{"formula": "TaTi", "sg": "P4/mmm", "case": "3 + 3 superlattice", "xc": "WC", "DOS within ~0.4 eV of E_F [states/eV per atom]": 1.740}
{"formula": "LaAgIn3", "sg": "I4mm", "xc": "PBEsol", "c33 [GPa]": 105.2, "c44 [GPa]": 33.65, "largest normal-mode wavenumber at the simulation cell's Brillouin-zone center [1/cm]": 199.4, "Poisson's ratio (Voigt–Reuss–Hill average)": 0.323, "v_L (polycrystal) [km/s]": 3.631, "S-wave velocity of the polycrystalline material [km/s]": 1.855}
{"formula": "rock-salt ZnS", "sg": "Fm-3m", "xc": "LDA", "DOS within ~0.4 eV of E_F [states/eV per atom]": 0.267}
{"formula": "HfZrSiGeSe8", "sg": "I-4", "case": "1 + 1 superlattice", "xc": "r2SCAN", "enthalpy of formation [eV/atom]": -0.75}
{"formula": "LaYPt4Ga4", "sg": "P4mm", "case": "1 + 1 superlattice", "xc": "SevenNet-0 (machine-learned potential)", "atomic volume [Å³ per atom]": 19.3}
{"formula": "Hf2ZrScNb4", "sg": "Cmm2", "case": "2 + 2 superlattice", "xc": "vdW-DF2", "atomic volume [Å³ per atom]": 21.5}
{"formula": "CsKNb2N4", "sg": "F-43m", "xc": "PBEsol", "CBM effective mass [m_0]": 0.33}
{"formula": "In2Au4BiSb", "sg": "Amm2", "case": "1 + 1 superlattice", "xc": "PBEsol", "DOS within ~0.4 eV of E_F [states/eV per atom]": 0.373}
{"formula": "Sr2AgPdAu8", "sg": "P-6m2", "case": "1 + 1 superlattice", "xc": "PET-MAD-S 1.6 (machine-learned potential)", "bulk elastic modulus [GPa]": 95}
{"formula": "ordered PbSe0.5S0.5", "sg": "P-3m1", "case": "3 + 3 superlattice", "xc": "SevenNet-0 (machine-learned potential)", "bulk elastic modulus [GPa]": 45}
{"formula": "SnPbO2", "sg": "P21/m", "case": "2 + 2 superlattice", "xc": "r²SCAN+D3(BJ)", "atomic volume [Å³ per atom]": 18.7}
{"formula": "LaFI2", "case": "sheet, two layers, turned 180°, I over La", "xc": "TASK", "ionization energy [eV]": 6.96}